{"formula": "CuMn4InSe8", "sg": "F-43m", "xc": "r²SCAN", "magnetisation μ0M [T]": 0.60, "P(EF) [%]": 99}
{"formula": "Bi₃La₃Y", "sg": "P2₁3, cubic", "xc": "r2SCAN+rVV10", "magnetisation μ0M [T]": 0.14, "P(EF) [%]": -6}
{"formula": "LaCr₃(BO₃)₄ (lanthanum chromium borate)", "sg": "R32, rhombohedral", "xc": "r2SCAN+U", "magnetisation μ0M [T]": 0.52}
{"formula": "Fe₄MnTi₃", "sg": "P4/mmm, tetragonal", "xc": "r²SCAN", "magnetisation μ0M [T]": 0.88, "P(EF) [%]": -31}
{"formula": "CsPuSnI6", "sg": "P312", "xc": "r2SCAN+U", "magnetisation μ0M [T]": 0.12}
{"formula": "Rb2PuO2F4", "sg": "C2/m", "xc": "r2SCAN+U", "magnetisation μ0M [T]": 0.15}
{"formula": "CuCdPu2O8", "sg": "Cmmm", "xc": "r²SCAN", "magnetisation μ0M [T]": 0.23}
{"formula": "MgMnPd₁₄", "sg": "P4/mmm, tetragonal", "xc": "r²SCAN", "magnetisation μ0M [T]": 0.37, "P(EF) [%]": -30}
{"formula": "BiCoY₃", "sg": "P2₁/m, monoclinic", "xc": "r2SCAN+rVV10", "magnetisation μ0M [T]": 0.20, "P(EF) [%]": 21}
{"formula": "C₁₇H₁₅N₂O₂", "sg": "Cc, monoclinic", "xc": "r2SCAN+rVV10", "magnetisation μ0M [T]": 0.037}
{"formula": "N₄PuU₃", "sg": "Cmmm, orthorhombic", "xc": "r²SCAN", "magnetisation μ0M [T]": 0.34, "P(EF) [%]": -5}
{"formula": "Y10Mn13C18", "sg": "I-43m", "xc": "r²SCAN", "magnetisation μ0M [T]": 0.11, "P(EF) [%]": -6}
{"formula": "HfMn₄Ti", "sg": "R3m, rhombohedral", "xc": "r²SCAN", "magnetisation μ0M [T]": 0.52, "P(EF) [%]": 39}
{"formula": "Y3MoC3", "sg": "Cmcm", "xc": "r²SCAN", "magnetisation μ0M [T]": 0.048, "P(EF) [%]": 21}
{"formula": "Nb₃Se₆Ti", "sg": "P6₃22, hexagonal", "xc": "r²SCAN", "magnetisation μ0M [T]": 0.056, "P(EF) [%]": 76}
{"formula": "Ca3MgNi14", "sg": "R3m", "xc": "r²SCAN", "magnetisation μ0M [T]": 0.30, "P(EF) [%]": -55}